According to DFT (r2SCAN), lutetium oxybromide in P4/nmm has an electronic dielectric constant of 4.02.

According to DFT (r2SCAN), NaSbO2 in C2/c has an electronic dielectric constant of 4.08, a min. optical phonon freq. of 59 cm^-1, a wavenumber of the highest vibrational mode at the Brillouin zone center with TO–LO splitting of 661 cm^-1 and a vibrational frequency of sodium moving in phase with its own copies of 180 cm^-1.

According to DFT (r2SCAN), AuRbP in P4_12_12 has an electronic dielectric constant of 6.67.

At the DFT (r2SCAN) level, KGe5As5P2 in Pmc2_1 shows an electronic dielectric constant of 7.73.

According to DFT (r2SCAN), ilmenite-type magnesium metagermanate has an electronic dielectric constant of 3.38, a minimum optical phonon frequency at q = 0 of 204 cm^-1, a wavenumber of the highest vibrational mode at the Brillouin zone center with TO–LO splitting of 758 cm^-1 and a mean wavenumber of the polar vibrational modes of 381 cm^-1.

At the DFT (r2SCAN) level, CsTlBi2S4 in R-3m shows an electronic dielectric constant of 9.19.

According to DFT (r2SCAN), LaKCs2F6 in Fm-3m has an electronic dielectric constant of 2.13, a minimum optical phonon frequency at q = 0 of -74 cm^-1 and a wavenumber of the highest vibrational mode at the Brillouin zone center with TO–LO splitting of 468 cm^-1.

At the DFT (r2SCAN) level, strontium orthogermanate in Pna2_1 shows an electronic dielectric constant of 3.21, a minimum optical phonon frequency at q = 0 of 55 cm^-1, a wavenumber of the highest vibrational mode at the Brillouin zone center with TO–LO splitting of 825 cm^-1 and a mean wavenumber of the polar vibrational modes of 144 cm^-1.

According to DFT (r2SCAN), ordered Cs0.5Li0.5Cl in P4/nmm has an electronic dielectric constant of 2.54, a minimum optical phonon frequency at q = 0 of 33 cm^-1, a wavenumber of the highest vibrational mode at the Brillouin zone center with TO–LO splitting of 409 cm^-1 and a mean wavenumber of the polar vibrational modes of 98 cm^-1.

At the DFT (r2SCAN) level, pseudowollastonite (CaSiO3) in C2/c shows an electronic dielectric constant of 2.72, a min. optical phonon freq. of 71 cm^-1, a wavenumber of the highest vibrational mode at the Brillouin zone center with TO–LO splitting of 1171 cm^-1 and a dielectric factor 1/ε∞ − 1/ε0 in the Fröhlich coupling of 0.259.

At the DFT (r2SCAN) level, PtPdCsSe3 in C2/m shows an electronic dielectric constant of 8.66.

At the DFT (r2SCAN) level, orthorhombic potassium thioantimonate shows an electronic dielectric constant of 3.60, a minimum optical phonon frequency at q = 0 of 16 cm^-1, a wavenumber of the highest vibrational mode at the Brillouin zone center with TO–LO splitting of 389 cm^-1 and a mean wavenumber of the polar vibrational modes of 91 cm^-1.

According to DFT (r2SCAN), Bi(TeO3)F in P21/c has an electronic dielectric constant of 4.57.

According to DFT (r2SCAN), sodium metasilicate in Cmc2_1 has an electronic dielectric constant of 2.33, a minimum optical phonon frequency at q = 0 of 141 cm^-1, a wavenumber of the highest vibrational mode at the Brillouin zone center with TO–LO splitting of 1107 cm^-1 and a mean wavenumber of the polar vibrational modes of 268 cm^-1.

According to DFT (r2SCAN), NbScSr2O6 in P2_1/c has an electronic dielectric constant of 4.51, a minimum optical phonon frequency at q = 0 of 81 cm^-1, a wavenumber of the highest vibrational mode at the Brillouin zone center with TO–LO splitting of 813 cm^-1 and a mean wavenumber of the polar vibrational modes of 171 cm^-1.

According to DFT (r2SCAN), Ca2BaGeF2 in P-3m1 has an electronic dielectric constant of 6.46, a minimum optical phonon frequency at q = 0 of 71 cm^-1, a wavenumber of the highest vibrational mode at the Brillouin zone center with TO–LO splitting of 370 cm^-1, a lowest IR-active phonon frequency of 71 cm^-1 and a static birefringence of 0.13.

According to hybrid DFT (HSE06), Bi(C2O4)(OH) in Pnma has an electronic dielectric constant of 3.28, a minimum optical phonon frequency at q = 0 of -279 cm^-1 and a wavenumber of the highest vibrational mode at the Brillouin zone center with TO–LO splitting of 3746 cm^-1.

At the DFT (r2SCAN) level, YKS2 in R-3m shows an electronic dielectric constant of 4.45.

According to DFT (r2SCAN), alpha-sodium metaaluminate has an electronic dielectric constant of 2.78, a minimum optical phonon frequency at q = 0 of 208 cm^-1 and a wavenumber of the highest vibrational mode at the Brillouin zone center with TO–LO splitting of 824 cm^-1.

According to DFT (r2SCAN), antimony(III) sulfide in P2_1/m has an electronic dielectric constant of 10.68. In experiments on Sb2S3 (phase not stated), the electronic permittivity is 7.2 (single crystal, in the basal plane, 90 K, far-infrared reflectivity).

According to DFT (r2SCAN), ThNBr in P4/nmm has an electronic dielectric constant of 5.71.

According to DFT (r2SCAN), Sn2Li3Cl7 in P1 has an electronic dielectric constant of 3.94.

At the DFT (r2SCAN) level, Zr3Sc2O9 in P-1 shows an electronic dielectric constant of 4.79, a minimum optical phonon frequency at q = 0 of -54 cm^-1 and a wavenumber of the highest vibrational mode at the Brillouin zone center with TO–LO splitting of 760 cm^-1.

According to DFT (r2SCAN), TaSn2ScO6 in R3m has an electronic dielectric constant of 5.50, a minimum optical phonon frequency at q = 0 of 67 cm^-1 and a wavenumber of the highest vibrational mode at the Brillouin zone center with TO–LO splitting of 810 cm^-1.

According to DFT (r2SCAN), ThZnN2 in R-3m has an electronic dielectric constant of 6.14.

According to DFT (r2SCAN), ZnBe2Br6 in Pmm2 has an electronic dielectric constant of 3.39.

According to DFT (r2SCAN), NbTiNdO6 in P2_1/c has an electronic dielectric constant of 5.39, a minimum optical phonon frequency at q = 0 of 46 cm^-1, a wavenumber of the highest vibrational mode at the Brillouin zone center with TO–LO splitting of 859 cm^-1 and a mean wavenumber of the polar vibrational modes of 115 cm^-1.

According to DFT (r2SCAN), rhombohedral copper scandium oxide has an electronic dielectric constant of 5.51, a minimum optical phonon frequency at q = 0 of 138 cm^-1, a wavenumber of the highest vibrational mode at the Brillouin zone center with TO–LO splitting of 747 cm^-1 and a mean wavenumber of the polar vibrational modes of 311 cm^-1.

According to DFT (r2SCAN), SnTiO4 in I4_1md has an electronic dielectric constant of 5.36, a minimum optical phonon frequency at q = 0 of 78 cm^-1 and a wavenumber of the highest vibrational mode at the Brillouin zone center with TO–LO splitting of 780 cm^-1.

According to DFT (r2SCAN), zinc tetracyanoplatinate in Pccm has an electronic dielectric constant of 2.76, a minimum optical phonon frequency at q = 0 of 38 cm^-1 and a wavenumber of the highest vibrational mode at the Brillouin zone center with TO–LO splitting of 2291 cm^-1.

According to DFT (r2SCAN), Sb2SeS2 in P3m1 has an electronic dielectric constant of 14.84, a minimum optical phonon frequency at q = 0 of 44 cm^-1, a wavenumber of the highest vibrational mode at the Brillouin zone center with TO–LO splitting of 271 cm^-1 and a mean wavenumber of the polar vibrational modes of 62 cm^-1.

According to DFT (r2SCAN), Na2KB3O6 in Cc has an electronic dielectric constant of 2.35, a min. optical phonon freq. of 72 cm^-1, a wavenumber of the highest vibrational mode at the Brillouin zone center with TO–LO splitting of 1568 cm^-1 and a dielectric factor 1/ε∞ − 1/ε0 in the Fröhlich coupling of 0.287.